Simulation summary

| Formula | Space group | Theory | Average nearest-neighbor distance at the 2-coordinate Li site [Å] |
|---|---|---|---|
| LiAs$_{3}$O$_{8}$ | No. 12 | r2SCAN | 1.919 |
| NiLi$_{2}$CuO$_{4}$ | No. 10 | r2SCAN | 2.121 |
| RbKLiAs | No. 11 | HSE06 | 2.476 |
| Li$_{2}$Nb$_{2}$SeS$_{5}$ | No. 8 | r2SCAN | 2.366 |